DFT results

With r2SCAN+SOC, we obtain for ordered Hf₀.₅Zr₀.₅C (R-3m, no. 166) (remark: doubtful) a density of electronic states g(E) within roughly 0.4 eV on either side of the Fermi level of 0.119 states/eV per atom.